compound; symmetry; system; method; remark; result
NbZnLaBaO6; P1, triclinic; neutral V_O (site 2 of 6), 40-atom supercell; AM05; -; "calculated widest gap near the Fermi level 1.593 eV; calculated gap between filled and empty levels 1.593 eV"
Ag3PdBa2Sb4; P-4m2, tetragonal; -; r2SCAN meta-GGA; -; "lattice constant a 4.863 Å; lattice constant c 11.27 Å"
AgInSe2; R3m; (11-20) surface, 4.3 Å film; HSE03; doubtful: this k-mesh is coarse for a metal; ionization potential 6.31 eV
Sc3Ru3Ge2Si; P-62m; neutral Si-on-Ru antisite, 27-atom cell, from the pure elements; SevenNet-0 (machine-learned potential); -; defect formation energy 0.89 eV
zircon (ZrSiO4); -; W_Si, substitution level 1/6; LC-ωPBE; -; "calculated gap between filled and empty levels 7.885 eV; net spin moment of the cell 2 μB; largest spin moment on one atom 1.443 μB"
Ge3Si3C4; Imm2, orthorhombic; -; r2SCAN+rVV10+SOC; -; density of states within about 0.4 eV of the Fermi level 0.123 states/eV per atom
HfTeHI; R3m; -; r2SCAN+D3(BJ); -; "lattice constant a 3.743 Å; lattice constant c 22.39 Å"
Sc2VO5; I-4; Al substituting for V (4-fold site), 1 in 5; HSE12; -; "calculated gap between filled and empty levels 0.355 eV; net spin moment of the cell 3 μB; largest spin moment on one atom 0.655 μB"
Mg2Ni3Si; R-3m; neutral Mg-on-Ni antisite, 24-atom cell, from the pure elements; r2SCAN meta-GGA; -; defect formation energy 1.67 eV
Sn2Zn2SiGeO10; C2, monoclinic; -; r2SCAN meta-GGA; -; volume 12.7 Å³ per atom
Ir3Mn; Pm-3m, cubic; (111) face, film thickness 4.4 Å; r2SCAN meta-GGA; -; "mean distance to the nearest neighbour 2.616 Å; distance between the film's outermost nuclei 2.607 Å; shortest distance between two atoms 2.584 Å"
InRh2Ba; R-3m, rhombohedral; (10-10) face, film thickness 8.0 Å; r2SCAN meta-GGA; -; surface energy 1.13 J/m²